With r²SCAN, we obtain for CaLa₂Pd₄Ga₃ (space group No. 115) a wavelength (dip in reflectance) of 440 nm and a reflectance (dip in reflectance) of 38 %.